Formula & Case & Method & Remark & Binding energy E_b of the hafnium 4f7/2 level with respect to the vacuum level of the surface without adsorbates (calibrated to one measured line) [eV] \\
\hline
fluorinated m-HfO2(-111) slab with 18.3 F atoms per nm² of surface & surface Hf atom (bonded to 5 F and 3 O; 2.0 Å below the adsorbate-free surface's top heavy atom) beside intact adsorbed SiMe3(OMe), areal coverage of 0.76 per square nanometer & PBEsol ΔSCF on r2SCAN+rVV10 geometries & its lab check passed, but had no case like this; the surface is metastable, as it has a lower form; its calibration, in a metal, may not carry over; a bond of the surface opens; less sure for a transition metal in a compound & 24.03 \\